DFT results

According to DFT (PBEsol), Pd2AlPb3 in Fmm2, orthorhombic has a wavenumber of the lowest-lying optical phonon at the Brillouin zone centre (negative if imaginary) of 45.65 cm-1.

At the DFT (PBEsol) level, RbKMoCl4Br2 in C2, monoclinic (ε_[001] = +1.2%, uniaxial) shows a total magnetic moment per atom of 0.22 Bohr magnetons per atom.

At the hybrid DFT (HSE06) level, CaMg3La2Pt4 in C222, orthorhombic (remark: doubtful: it includes the strain energy of another functional's geometry) shows an E_form of -0.93 eV/atom.

According to rVV10, O in P41212 (at 4 GPa) has a maximum local spin moment of 0.647 μ_B.

At the HISS level, Sr3Al2Sn4 in C2/m shows a volume per atom of 29.5 Å3/atom.

According to BEEF-vdW, NbMoSeTe3 in P-6m2 (-0.75% uniaxial strain along [1-100]) has a volume per atom of 26.1 Å3/atom.

According to DFT (r2SCAN), ordered Sb2Se0.5Te2.5 in Imm2, orthorhombic (under 1.5 GPa) has a volume per atom of 30.0 Å3/atom.

According to SCAN0, Ba2CdP2 in Cmc2_1, orthorhombic has a calculated electronic band gap of 2.14 eV.

At the DFT (PBEsol) level, Co2NiPd in P21/m (on the lattice of Co2NiCu) shows a mean density of states in a window of roughly ±0.2 eV centred on EF of 1.017 states/eV per atom, a near-EF spin polarization of -69.50 % and a maximum local spin moment of 1.711 μ_B.

At the DFT (PBEsol) level, TaCo5Zn4 in P4/mmm, tetragonal (remark: doubtful: the cell is unstable against strain in DFT) shows an elastic modulus C44 of 109.0 GPa and a ν (Hill average) of 0.330.

At the hybrid DFT (HSE06) level, HfTi2Cr2N5 in R-3m, rhombohedral (remark: not the ground state) shows an E_form of -1.34 eV/atom.

According to DFT (r2SCAN), CoIrNi2Cu2 in C2/m, monoclinic has a total magnetic moment per atom of 0.59 Bohr magnetons per atom.

At the DFT-LDA level, LiO2Cl in Cmcm (remark: doubtful: it relaxed to a cell whose proportions differ from the given one's by over 8%) shows an electron effective mass m* of 1.14 mₑ.

According to RPA@PBEsol, Mn2CoCd in F-43m, cubic (remark: not the ground state; doubtful: it includes the strain energy of another functional's geometry) has an E_form of 0.27 eV/atom.

According to DFT (PBEsol), CuGe2P3 in Imm2 has a mean density of states in a window of roughly ±0.2 eV centred on EF of 0.083 states/eV per atom, a polycrystalline shear modulus in the Voigt-Reuss-Hill approximation of 51.93 GPa, a Hill-averaged Young's modulus of 130.4 GPa, a ν (Hill average) of 0.255, an aggregate compressional wave velocity VP of 5.995 km/s and a transverse sound velocity vt of the polycrystalline aggregate of 3.437 km/s.

At the QSGW level, rutile magnesium fluoride (biaxial ε∥ = +2%, (110) plane) shows a calculated electronic band gap of 13.53 eV. As measured, unstrained MgF2 (P42/mnm) has an optical gap of 11.8 eV (single crystal).